{"formula": "loss of one O atom from adsorbed CHCO to the Mo(110) surface, leaving CHC* and O*", "xc": "optB88-vdW//rev-vdW-DF2", "remark": "not checked against measurements", "energy change of the surface reaction, each species adsorbed on its own [eV]": -1.99}
{"formula": "wurtzite GaN with Sc on 33.3% of the cation sites", "case": "(0001) film at -1% biaxial strain, one quasi-random Ga32Sc16N48 cell", "xc": "LDA", "remark": "not checked against measurements", "cell length a [Å]": 3.237, "unit-cell parameter c [Å]": 5.197}
{"formula": "a-InGaZnO4 obtained at a quenching rate of 3 K ps⁻¹", "case": "nearest metal to an H on metal at an O vacancy holding two H (charge 0)", "xc": "r2SCAN", "remark": "such values missed their lab check; a learned potential made the glass; some sites include a lasting rearrangement of the glass", "gallium-71 quadrupolar coupling magnitude C_Q averaged across 5 sites where the atom is gallium [MHz]": 20.5, "smallest absolute ⁷¹Ga NQCC (C_Q) across 5 sites where that atom is Ga [MHz]": 12.2, "⁷¹Ga nuclear quadrupole coupling constant C_Q (largest absolute value, 5 sites with Ga in that position) [MHz]": 32.6, "SD (1σ) of absolute ⁷¹Ga C_Q values (5 Ga sites) [MHz]": 8.3}
{"formula": "c-silicon", "case": "S on a lattice site complexed with a C interstitial defect, +1 charge state, S = 1/2, symmetry close to Cs", "xc": "r2SCAN on HSE06 geometries", "N↑ − N↓ summed over all C atoms [electrons]": 0.42, "N↑ − N↓ summed over all S atoms [electrons]": 0.01, "N↑ − N↓ summed over all Si atoms [electrons]": 0.57}
{"formula": "wurtzite Al0.75Sc0.25N with Zn on 6.25% of the cation sites and compensating vacancies on 2.08% of the N sites", "case": "stress-free, one quasi-random Al33Sc12Zn3N47 cell, uniform polarization reversal through the layered hexagonal structure", "xc": "PBEsol", "remark": "not checked against measurements", "polarisation switching barrier [meV per formula unit]": 90.8, "energy difference between the reversed and initial states at fixed dopant positions [meV per formula unit]": 19.7}
{"formula": "Ru(0001), with a quarter layer of O in hcp hollows (2×2)", "case": "C atom (bonded to 3 H and C; 1.6 Å above the adsorbate-free surface's top heavy atom) of intact adsorbed C2H6, coverage 0.99 per nm²", "xc": "r2SCAN on r2SCAN+rVV10 geometries", "net Bader charge of the carbon atom in the ground state [e]": -0.04, "Bader charge of C with the core hole (hole charge included) [e]": -1.11, "extra electrons in the adsorbate's Bader volumes with the core hole relative to the ground state (overestimate of charge transfer)": 0.31}
{"formula": "O-site N in amorphous In-Zn mixed oxide ([In]:[Zn] = 1:2)", "case": "charge +1, as N bonded to an O, with O bonded to In at 2.18 Å, In at 2.21 Å, and N bonded to Zn at 2.06 Å, Zn at 2.07 Å, In at 2.18 Å, In at 2.37 Å", "xc": "r2SCAN", "remark": "a learned potential made the glass", "oxygen–nitrogen bond length [Å]": 1.585, "harmonic wavenumber of the highest localised defect vibration (host immobilised) [cm⁻¹]": 695, "net atomic charge of that O from Bader analysis [e]": -0.90, "net atomic charge of that N from Bader analysis [e]": -0.95}
{"formula": "excess Sr atom dissolved in fluorosilicate glass (SiOF) at 7% F", "case": "EF at midgap", "xc": "r2SCAN", "remark": "not checked against measurements; the glass is a bond-switching model", "charge state with the lowest formation energy [e]": 2}